First-principles data

Co1 Ga1 U1 (space group P-62m, no. 189), +1.6% biaxial strain parallel to (0001)
functional: TM
theoretical band gap: 0.00 eV
experimental value: unstrained Co1 Ga1 U1 (ZrNiAl type, P-62m): band gap = 0 eV (a metal, no gap)

Ag1 La1 Pt4 (space group F-43m, no. 216)
functional: DFT-PBEsol
remark: without LO-TO splitting
highest optical phonon frequency at Γ: 237 1/cm